crystal & space group & case & method & work function [eV] \\
\hline
Fe$_5$Th & P6/mmm, hexagonal & (0001) face, 3 Fe termination above ThFe$_2$ & r2SCAN & 4.18 \\
CsScCl3 & P63/mmc & (21-30) surface, ending in half a plane of Cl over Cl (out of CsCl), Cs (out of CsCl), half a plane of Cl and 2 Sc & r2SCAN+rVV10 & 1.95 \\
Co$_2$Sn$_3$Te$_3$ & R-3, rhombohedral & (01-12) face, a half layer of Sn termination above 2 Te & r2SCAN & 4.69 \\
AuH$_3$Ti$_3$ & Pm-3n, cubic & (211) face, TiH termination above TiAuH & r2SCAN & 3.68 \\